At the r2SCAN+rVV10 level, C10H9Cl2HgN3 in P-1, no. 2 shows a nearest neighbours (N–H) of 1.02 Å, a nearest neighbours (C–H) of 1.08 Å, a nearest neighbours (C–N) of 1.34 Å, a nearest neighbours (Hg–N) of 2.33 Å, a nearest neighbours (H–Cl) of 2.35 Å and a nearest neighbours (Hg–Cl) of 2.45 Å.
According to r2SCAN, Ca2ZnGa3Al4 in P-4m2 has a nearest neighbours (Ga–Al) of 2.49 Å, a nearest neighbours (Zn–Al) of 2.57 Å and a nearest neighbours (Ca–Al) of 3.24 Å.
At the r2SCAN level, CuPtCa2 in Amm2, no. 38 shows a nearest neighbours (Pt–Cu) of 2.53 Å, a nearest neighbours (Ca–Cu) of 2.98 Å and a nearest neighbours (Ca–Pt) of 3.01 Å.
At the r2SCAN level, Sc4Pt2Ag in R-3m shows a nearest neighbours (Sc–Pt) of 2.74 Å and a nearest neighbours (Sc–Ag) of 2.89 Å.
According to r2SCAN+rVV10, C12H14O6 in C2221 has a nearest neighbours (H–O) of 1.00 Å, a nearest neighbours (C–H) of 1.08 Å and a nearest neighbours (C–O) of 1.23 Å.
According to r2SCAN+U, AlMn3KO8 in Cm, no. 8 has a nearest neighbours (Mn–O) of 1.82 Å, a nearest neighbours (Al–O) of 1.86 Å and a nearest neighbours (K–O) of 2.82 Å.
According to r2SCAN, Cd2AuLa in Cmcm, no. 63 has a nearest neighbours (Au–Cd) of 2.86 Å and a nearest neighbours (La–Au) of 3.07 Å.
At the r2SCAN level, Cr2B in C2/m shows a nearest neighbours (B–B) of 1.78 Å and a nearest neighbours (Cr–B) of 2.10 Å.
According to r2SCAN, PbZr2C MAX phase has a nearest neighbours (Zr–C) of 2.32 Å and a nearest neighbours (Zr–Pb) of 3.18 Å.
At the r2SCAN level, TiNiAgS3 in P21/m, no. 11 shows a nearest neighbours (Ni–S) of 2.19 Å, a nearest neighbours (Ti–S) of 2.36 Å and a nearest neighbours (Ag–S) of 2.65 Å.
At the r2SCAN level, PuTh2LaS4 in P2/m, no. 10 shows a nearest neighbours (Pu–S) of 2.85 Å, a nearest neighbours (Th–S) of 2.85 Å and a nearest neighbours (La–S) of 2.90 Å.
According to r2SCAN, RhGaF6 in R-3, no. 148 has a nearest neighbours (Ga–F) of 1.89 Å and a nearest neighbours (Rh–F) of 1.98 Å.
According to r2SCAN, Al3CuPd12 in P4/mmm, no. 123 has a nearest neighbours (Pd–Al) of 2.72 Å, a nearest neighbours (Pd–Cu) of 2.72 Å and a nearest neighbours (Pd–Pd) of 2.72 Å.
At the r2SCAN+rVV10 level, TiCsSeS2 in P-1, no. 2 shows a nearest neighbours (Ti–S) of 2.29 Å, a nearest neighbours (Se–Se) of 2.41 Å and a nearest neighbours (Cs–S) of 3.50 Å.
According to r2SCAN+rVV10, Pa2RbBr8 in P-1, no. 2 has a nearest neighbours (Pa–Br) of 2.76 Å and a nearest neighbours (Rb–Br) of 3.42 Å.
At the r2SCAN+rVV10 level, La3NBr6 in Pbca, no. 61 shows a nearest neighbours (La–N) of 2.29 Å and a nearest neighbours (La–Br) of 2.98 Å.
At the r2SCAN level, Tc2Sc5O12 in C2/m, no. 12 shows a nearest neighbours (Tc–O) of 1.92 Å and a nearest neighbours (Sc–O) of 2.04 Å.
According to r2SCAN, IrBa6F in R-3, no. 148 has a nearest neighbours (Ba–Ir) of 3.05 Å and a nearest neighbours (Ba–F) of 3.07 Å.
According to r2SCAN+U, Fe2CaNaSi4O12 in P1, no. 1 has a nearest neighbours (Si–O) of 1.59 Å, a nearest neighbours (Fe–O) of 1.96 Å, a nearest neighbours (Ca–O) of 2.31 Å and a nearest neighbours (Na–O) of 2.36 Å.
According to r2SCAN, Al5Pt4La2 in Fmmm, no. 69 has a nearest neighbours (Pt–Al) of 2.50 Å and a nearest neighbours (La–Pt) of 3.17 Å.
According to r2SCAN, Ni15Fe4Ta in P4/mmm, no. 123 has a nearest neighbours (Fe–Ni) of 2.46 Å, a nearest neighbours (Ni–Ni) of 2.48 Å and a nearest neighbours (Ta–Ni) of 2.51 Å.
According to r2SCAN, Au5Y3 in P-62m, no. 189 has a nearest neighbours (Au–Au) of 2.91 Å and a nearest neighbours (Y–Au) of 2.97 Å.
At the r2SCAN level, WCd2AgO6 in C2/m, no. 12 shows a nearest neighbours (W–O) of 1.87 Å, a nearest neighbours (Cd–O) of 2.12 Å and a nearest neighbours (Ag–O) of 2.14 Å.
At the r2SCAN level, GaAgSr2 in Amm2, no. 38 shows a nearest neighbours (Ag–Ga) of 2.72 Å, a nearest neighbours (Sr–Ag) of 3.23 Å and a nearest neighbours (Sr–Ga) of 3.27 Å.